Calculated properties

- ZrNiGe2 (P4/nmm): DFT-PBEsol mean atomic volume 15.8 A^3/atom